Computed values

crystal	symmetry	method	a-axis resistivity at room temperature [micro-ohm cm]	c-axis resistivity at room temperature [micro-ohm cm]
Ba2TaO4	I4/mmm, no. 139	PBEsol with spin–orbit coupling	29	74